First-principles data

compound, space group, functional, result
Sn2Pt2S7Te, Cm, DFT-HSE06, calculated minimum direct band gap 1.545 eV
NaLi5H4At2, C222, PET-MAD-S 1.6 (machine-learned potential), highest Γ-point phonon frequency of the simulation cell 878.9 cm-1; Na3H2At–Li3H2At mixing energy (I4/mmm endmembers as reference) 4.442 meV atom⁻¹